DFT results

According to r2SCAN+rVV10, Zr6Mn7 (space group C2/m) has a bulk modulus B of 88 GPa.
According to DFT (r2SCAN), CaGd2Te4 (space group C2/m) has a bulk modulus B of 29 GPa.
According to DFT (r2SCAN), Mg4TiN4 (space group Cmcm) has a bulk modulus B of 138 GPa.
According to DFT (r2SCAN), LiTl4F5 (space group I4/m) has a bulk modulus B of 24 GPa.
At the DFT (r2SCAN) level, AgAl5S8 (space group P-4) shows a bulk modulus B of 49 GPa.
According to DFT (r2SCAN), Nb2As4O11 (space group P-1) has a bulk modulus B of 31 GPa.
At the DFT (r2SCAN) level, GdSnTe (space group P4/nmm) shows a bulk modulus B of 56 GPa.
According to r2SCAN+U, Fe7Si4O16 (space group P21/c) has a bulk modulus B of 137 GPa.